First-principles data

| crystal | symmetry | system | method | remark | O donor level below the conduction band minimum (HSE06) [eV] | HSE06 trap depth of the deepest defect level, relative to the nearest band edge [eV] |
|---|---|---|---|---|---|---|
| SrZrW2N6 | No. 15 | O dopant on a N site | a hydrogen-like model (on r2SCAN's band mass) | a hydrogen-like estimate | 0.03 | 0.03 |